We ran HSE06 ΔSCF on r2SCAN+rVV10 geometries on a Cl atom (bonded to 2 Al) of intact adsorbed Al2Cl6 on α-cristobalite SiO2(101) with 4.9 single silanols per nm² (coverage 0.61 per nm²) (remark: not checked against measurements; partly dissociated, with a bond stretched by over 18%; at best metastable, as a reacted form is lower) and found that its ΔBE(Cl 2p3/2) vs. gas-phase Al<sub>2</sub>Cl<sub>6</sub> (reference Cl bonded to 2 Al) is -1.35 eV.